Simulation summary

crystal, space group, system, method, remark, result
K5H4Br, R-3m, -, DFT-r2SCAN, -, onset of strong absorption (10 per μm) 4.125 eV; reflectance at 589 nm 6.402 %; refractive index at 589 nm 1.677; extinction coefficient at 589 nm 0.000; refractive index at 193 nm 1.207; extinction coefficient at 193 nm 0.525
GaSF, Amm2, -, rev-vdW-DF2, doubtful: two programs disagree under rev-vdW-DF2, volume 19.1 Å³/atom
FePd6Cu, P4/mmm, -, DFT (LDA), -, volume 13.5 Å³/atom
Mg2Pt4AlGa3, C2, -, DFT-r2SCAN, -, density of states within about 0.4 eV of the Fermi level 0.339 states/eV per atom; energy relative to the Fmm2 order -0.515 meV/atom
Ge2SnSSe2, P-3m1, -, AM05, -, formation energy -0.34 eV/atom
Al2PAs, Pmn2_1, -, DFT-PBEsol, -, bulk modulus 79 GPa
Cs2CdSnTeSe3, Cm, on the lattice of Cs2ZnSnTeSe3, DFT-HSE06, doubtful, mean electron effective mass 0.53 m_e
BaSrLaTaO6, Cm, "uniaxial [001] strain of +3%, laterally clamped", sX-LDA, -, computed band gap 4.76 eV
NbVS2Se2, P-3m1, -, PBEsol+DMFT, -, largest lasting moment of a d shell in the paramagnet 0.727 μB; largest instantaneous moment of a d shell 1.986 μB; mass enhancement of the quasiparticles 1.523
YNi2Ge, P6_3/mmc, -, PET-OMat-S (machine-learned potential), -, formation energy -0.60 eV/atom
WRu, Pm-3m, on the lattice of TiRu, AM05+SOC, -, "density of states within about 0.2 eV of the Fermi level 1.946 states/eV per atom; largest spin moment on one atom 0.205 μB; largest orbital moment on one atom, in size 0.012 μB"
ScFeGe, I4/mmm, no spin, WC, -, density of states within about 0.4 eV of the Fermi level 0.614 states/eV per atom